First-principles data

RbTaH2Cl8 (space group P-1) | r2SCAN+rVV10 | occupation n_4p per Rb atom: 6.0 | rubidium 4p band centre (filled states only, valence band top at zero): -8.59 eV | occupation n_5d per Ta atom: 3.2 | occupation n_1s per H atom: 0.4 | hydrogen 1s band centre (filled states only, valence band top at zero): -4.91 eV | occupation n_3p per Cl atom: 5.4
AgTl<sub>2</sub>F<sub>7</sub> (space group Cmmm) | HSE06 hybrid DFT | calculated E<sub>g</sub>: 2.85 eV